DFT results

When H2 adsorbed on Si-terminated MnP-type RhSi(011) (axes b < a < c) precovered with 18.9 F per nm² (1.58 nm² cell) is calculated with optB88-vdW//rev-vdW-DF2 (remark: the same calculation in rev-vdW-DF2 missed its lab check on clean surfaces; the surface itself rearranges; the layer rearranges into a lower form than its reference; an adsorbed state may be short-lived; the layer has a lower arrangement that the search missed; may include a further rebuilding of the surface), the adsorption energy (negative values indicate binding) is -0.09 eV and the shift in adsorption energy vs. the clean surface (positive if weaker) is -0.02 eV.